1. clean Ru(0001) surface, C atom (bonded to O and Ru, and to 3 Ru of the surface; one of 2 alike) of intact adsorbed RuCpEt(CO)2, coverage 0.99 × 10¹⁴ cm⁻²: r²SCAN ΔSCF on r²SCAN+rVV10 geometries (remark: its lab check passed, but had no case like this; at best metastable, as a reacted form is lower) core-level C 1s binding energy (from the Fermi level, calibrated to one measured line) 285.32 eV
2. reaction W((CH3)3CN)2(CH3NCH2)(N(CH3)2)* → W((CH3)3CN)2(N(CH3)2)* + CH3NCH2* on Si-terminated tetragonal WSi2(112): rev-vdW-DF2 (remark: this method missed its lab check; the barrier may be too low, as DFT didn't follow the whole path) activation barrier from the adsorbed reactant 0.46 eV
3. CH2NH2/δ-Ni2Si(100) (Ni-terminated, axes b < a < c): rev-vdW-DF2 shortest bond from adsorbate C to surface Ni 1.98 Å, shortest bond from adsorbate N to surface Ni 2.01 Å, C-H bond length within the adsorbate 1.10 Å, C-N bond length within the adsorbate 1.50 Å, longest N-H bond length within the adsorbate 1.03 Å
4. AuAl (P21/m), antisite disorder, long-range order parameter 0.76, where 1 is ordered and 0 random: r²SCAN on PBEsol geometries (remark: the perfect host distorts too; a cell changed shape, which a film might not allow) rough share of the projected density of states at the Fermi level (on Al) 26 %, rough share of the projected density of states at the Fermi level (on Au) 74 %
5. a free-standing (111) film of 8 cation layers cut from polar orthorhombic (Pca21) HfO2, polar axis c, in-plane lattice relaxed, with areas as cut, bare: r²SCAN+rVV10 (remark: not checked against measurements; the k-mesh can miss a band edge) ionisation energy (polarization's positive face) 3.48 eV, ionisation energy (polarization's negative face) 7.31 eV, electron affinity (polarization's positive face) 2.16 eV, electron affinity (polarization's negative face) 5.98 eV, computed band gap (counting any surface states) 1.3 eV
6. single water molecule incorporated molecularly or as two hydroxyl groups in amorphous indium gallium zinc oxide (In:Ga:Zn = 3:1:1), mean over sites next to voids: DD-PBE0 (remark: a learned potential made the glass; not checked against measurements, and a related check on crystals missed) energy as two hydroxyls less that as the whole molecule -0.50 eV
7. vapor-phase HCl addition to MoO2F2 producing MoO(OH)ClF2: r²SCAN-D4//ωB97X-D3(BJ) (remark: not checked against measurements; part of the path wasn't followed, so the barrier may be higher) activation enthalpy at 298 K (from separated reactants, singlet path) 32.6 kJ/mol
8. substitution step from [VO(OH)3] + C2H5NO2 to [VO2(C2H4NO2)(H2O)] + H2O in water, ligand, in any protonation state: glycinate: DLPNO-CCSD(T)/CBS//B3LYP-D4 plus ωB97M-V/SMD solvation with no outer waters (remark: not checked against measurements, and ωB97M-V/SMD's mean absolute error on binding constants is 8.1 log units; a large T1 diagnostic) log10 of the equilibrium constant at 25 °C 8.3
9. tetragonal ZrCd (P4/nmm), cell and coordinates from the r²SCAN meta-GGA: PBEsol + Boltzmann transport with a constant relaxation time (remark: the same calculation in r2SCAN missed its lab check on Hall coefficients for a constant mean free path; a component's sign depends on the scattering that is assumed) ordinary weak-field Hall coefficient at 295 K (negative if electron-like) (field along a) 5.61 ×10⁻¹⁰ m³/C, ordinary weak-field Hall coefficient at 295 K (negative if electron-like) (field along c) 0.500 ×10⁻¹⁰ m³/C, ordinary weak-field Hall coefficient at 295 K (negative if electron-like) (averaged over directions) 3.90 ×10⁻¹⁰ m³/C
10. α-cristobalite SiO2(101) with 4.9 single silanols per nm², C atom (in C9H24HfN3O3; bonded to 3 H and N; one of 3 alike) of the adsorbed product of the step O-Hf(NEtMe)3* + O3 → O-Hf(NEtMe)2(NMeCHMe-OOOH)* (earlier: Hf(NEtMe)4 binds at O-H and loses NEtMe as HNEtMe), coverage 0.61 per nm²: r²SCAN ΔSCF on r²SCAN+rVV10 geometries (remark: its lab check passed, but had no case like this; the product may have lower forms) core-level C 1s binding energy (from the vacuum level of the adsorbate-free surface, calibrated to one measured line) 290.80 eV
11. an extra Cl atom in amorphous Ti35Si22N43, mean over cells, without zero-point energy: r²SCAN (remark: not checked against measurements; a most stable site has a host atom moved to another place, and a lower one may have been missed; the glass itself settled at a site, which makes this unsure; a learned potential made the glass) solution energy at the most stable site (per atom, from Cl2 gas) -1.57 eV
12. amorphous Si3N4 with 4.3 NH2 and 4.3 NH per nm², reaction NH2* + PhCOOH → C7H5O2* + NH3 (PhCOOH = benzoic acid), 1.16 nm² cell: ωB97M-V//r²SCAN+rVV10 (remark: r2SCAN+rVV10 missed its lab check on barriers; its edge-sharing tetrahedra may be unusually reactive; one patch of a glass that a learned potential made; the slab has a lower form) activation barrier (from the adsorbed state) 0.82 eV, transition-state energy (relative to the separated reactants) -0.31 eV
13. the gas-phase dissociative electron attachment e⁻ + ZnMeCl → ZnCl + CH3⁻: r²SCAN-D4//ωB97X-D3(BJ) (remark: not checked against measurements) thermochemical threshold energy at 0 K 3.14 eV
14. the aqueous cleavage of the Si-O bond of Si(OH)3-OSi(OH)F2 (a cluster model of SiO2) by F⁻, 3 further explicit waters, etchant at 1 mol/L, associative path: LC-ωPBE-D3(BJ)/SMD//B3LYP-D4 (remark: this method missed its lab check) Gibbs energy barrier at 25 °C (largest rise from the reactants or any minimum reached first) 43.8 kJ/mol, log10 of the Eyring rate per bond in s⁻¹ (25 °C, 1 mol/L of etchant) 5.1
15. rutile SnO2 (P4_2/mnm), Au-for-Sn substitution, charge +1, atom: O with 1 Au at 2.02 Å and 2 Sn at 2.09 to 2.11 Å, 2.0 Å from the defect: r²SCAN Bader charge of O (ground state) -1.05 e, change in the Bader charge of O (from the perfect crystal) 0.24 e
16. zinc-blende GaAs (F-43m), P on Ga's site, charge +1, 1 unpaired electron: r²SCAN distance from P to As (the nearest As) 2.42 Å, stretching force constant between P and As (the nearest As) 4.4 eV/Å², distance from P to As (the 2nd to 4th nearest As) 2.47 Å, stretching force constant between P and As (the 2nd to 4th nearest As) 2.4 eV/Å²
17. free-standing monolayer h-BN with a four-atom hole (one N and its three neighbours) whose 6 rim atoms each carry one H, plus one adsorbed Zn atom: rev-vdW-DF2 on r²SCAN+rVV10 geometries (remark: the same calculation in r2SCAN+rVV10 missed its lab check) binding energy (at its deepest site, against the free atom, positive if bound) 0.16 eV, energy relative to the free atom (at the transition state for passing through) 1.52 eV, energy relative to an adatom on the pristine sheet (at its deepest site) -0.04 eV, energy relative to an adatom on the pristine sheet (at the transition state for passing through) 1.64 eV
18. gaseous Si2, name: disilicon: ωB97X-D3(BJ) zero-point energy 0.035 eV, harmonic wavenumber 568 cm-1
19. AlMe2Cl adsorbed on fluorinated rutile TiO2(110), with 5.2 terminal F and 5.2 bridging F per nm², coverage 0.87 per nm², intact: r²SCAN+rVV10 (remark: the gap nearly closes, so it's sensitive to the cell and method; the surface is metastable, as it has a lower form; at best metastable, as a reacted form is lower in r2SCAN+rVV10) net Bader charge on the adsorbate 0.67 e, vacuum level shift on adsorption -0.71 eV, magnitude of the adsorbate's Hirshfeld spin moment 0.68 μB
20. hydroxyl-terminated α-Al2O3(0001) (15.3 μ-OH/nm²), band of the bend of OH bonded to two Al (the 2nd highest in wavenumber of 3 such; 2 modes per cell) at the reacting site before the step O-H* + MoCl5 → O-MoCl4* + HCl, lateral cell size 1.4 nm²: PBEsol (remark: not checked against measurements; less sure, as it couples to atoms that were held) infrared intensity (per cell, field normal to the surface) 1.6 km/mol
21. rhombohedral La2TeI2 (R-3m), cell and coordinates from the r²SCAN meta-GGA: HSE06 + Boltzmann transport with a constant mean free path (remark: the same calculation in r2SCAN missed its lab check; without dispersion, so weakly bound layers or chains may lie too far apart; the mean Hall coefficient's sign depends on the scattering that is assumed; so anisotropic that a polycrystal's value can lie far from the mean; numerically unsure, as it hardly conducts in one direction) ordinary weak-field Hall coefficient at 295 K (negative if electron-like) (field along a) -17.8 ×10⁻¹⁰ m³/C, ordinary weak-field Hall coefficient at 295 K (negative if electron-like) (field along c) -9.49 ×10⁻¹⁰ m³/C, ordinary weak-field Hall coefficient at 295 K (negative if electron-like) (averaged over directions) -15.1 ×10⁻¹⁰ m³/C
22. isolated Cu adatom at an Sn-alloyed B-type step edge on Cu(111) (Sn in alternate edge sites): transition-state theory on r²SCAN+rVV10 (remark: this method missed its lab check on barriers; the adatom is metastable, as it's lower once it enters or rearranges the surface; the added element's arrangement is assumed; the prefactor is assumed, and may be tenfold off; only a scale, as the barrier is under 3 kT) rate per path of descending the step by exchange (25 °C) 1.5e+11 s⁻¹, rate per path of descending the step by exchange (100 °C) 2.5e+11 s⁻¹, rate per path of descending the step by exchange (250 °C) 4.6e+11 s⁻¹, rate per path of descending the step by exchange (400 °C) 6.4e+11 s⁻¹
23. step in which adsorbed MoI4 and adsorbed SiI3 react to give adsorbed MoI3 and adsorbed SiI4 on Si-terminated tetragonal MoSi2(112): RPBE//rev-vdW-DF2 (remark: close to its periodic image, so may depend on the cell's size; only an estimate, as no saddle converged) activation barrier from the separately adsorbed reactants 0.97 eV
24. the gas-phase dissociative ionization e⁻ + PtMe2(cod) → PtMe2 + cod⁺ + 2 e⁻, cod: 1,5-cyclooctadiene: PBE0-D3(BJ)//ωB97X-D3(BJ) (remark: not checked against measurements) thermochemical threshold energy at 0 K 10.92 eV
25. amorphous In-Ga oxide (In:Ga = 2:1), O atom (bonded to 4 In; 3.69 Å from the defect) at interstitial H (charge -1; as H on metal; nearest metals In at 1.9 Å, In at 2.0 Å, In at 2.4 Å, Ga at 2.7 Å and Ga at 3.2 Å): LAK on r²SCAN geometries (remark: such values missed their lab check; a learned potential made the glass; usually not the lowest form at this charge) quadrupole coupling C_Q of ¹⁷O -2.16 MHz
26. gaseous diisopropyltellurium (Te(iPr)2), C atom (bonded to 3 H and C; one of 4 alike), one molecule in free space: PBEsol ΔSCF on r²SCAN+rVV10 geometries (remark: its lab check passed, but lacked some of these elements) core-level C 1s binding energy (from the vacuum level, calibrated to one measured line) 290.47 eV, core-level C 1s binding-energy shift (relative to C bonded to 4 H in gaseous CH4) -0.37 eV
27. cyclo[CH2CH2CH2CHCH]* on Ni/Si-terminated NiSi(111): r²SCAN+rVV10//rev-vdW-DF2 (remark: the same calculation in rev-vdW-DF2 missed its lab check on binding energies) harmonic free energy of adsorption at 10 Pa (200 °C) -0.56 eV, harmonic free energy of adsorption at 10 Pa (300 °C) -0.27 eV, harmonic free energy of adsorption at 10 Pa (400 °C) 0.01 eV
28. gaseous Ga(SiH3)2, name: bis(silyl)gallium: ωB97M-V without VV10//ωB97X-D3(BJ) (remark: not checked against measurements) mean static electronic polarizability 16.0 Å³
29. gaseous CH2FCF3, name: 1,1,1,2-tetrafluoroethane: B2GP-PLYP-D3(BJ)//ωB97X-D3(BJ) (remark: not checked against measurements; the ion is at best metastable) adiabatic electron affinity (the anion is much stretched) -0.56 eV, anion vertical detachment energy (the anion is much stretched) 2.67 eV
30. amorphous InGaZnO4, Ga atom (bonded to 4 O; 3.35 Å from the defect) at an O vacancy (charge +2; the missing O was bonded to 2 In and 1 Zn; nearest metals In at 1.9 Å, In at 2.3 Å, Zn at 2.4 Å, Ga at 3.4 Å and Ga at 3.5 Å): HSE06 on r²SCAN geometries (remark: such values missed their lab check; a learned potential made the glass; includes a lasting rearrangement of the glass) quadrupole coupling C_Q of ⁷¹Ga -18.9 MHz
31. gaseous Fe(CO)3(NH3), name: amminetricarbonyliron: B2GP-PLYP-D3(BJ)//ωB97X-D3(BJ) (remark: not checked against measurements; spin-contaminated; a ground state's spin is unsure) adiabatic ionization energy 6.31 eV
32. interstitial H in amorphous In-Ga oxide (In:Ga = 3:1): HISS (remark: a learned potential made the glass; not checked against measurements; leaves out levels buried in the valence band; some of its traps are shallow in r2SCAN, and may ionise in a larger cell) standard deviation over sites of the filled Kohn-Sham defect level (charge -1, as a hydroxyl beside two trapped electrons) 0.46 eV